Calculated properties

crystal  symmetry  system  theory  average volume per atom [Å³ per atom]
Hg3SSe2  #156  under an applied pressure of 2 GPa  HISS  27
Pt3InSb  #187  -  DFT-HSE06  19
Sc6O  #162  under an applied pressure of 2 GPa  DFT-PBEsol  20
Ti5Mo  #2  -  OFR2  17
spinel zinc gallate  -  -  PET-OMat-S (machine-learned potential)  11
CuAg3Si2Se6  #1  under an applied pressure of 0.5 GPa  DFT (LDA)  22
Ti2Mo2S5Te3  #156  -  rVV10  22
ordered Mg0.4Cd0.6Te  #160  (10-10) in-plane biaxial strain of -2%  PET-OMat-S+D3(BJ) (machine-learned potential)  33
Al3Ga2Sb2As3  #8  (001) in-plane biaxial strain of +1%  DFT-HSE06  26
Na2InI3  #71  -  PET-MAD-S 1.6 (machine-learned potential)  36
Sc2ZnAg  #225  -  DFT-HSE06  20
Ta3Nb2W  Cmmm  -  DFT-HSE06  18